Ge1 S4 Si1 in P-3m1, periodic 2/2 multilayer by DFT-LDA → atomic volume 18.0 Å3/atom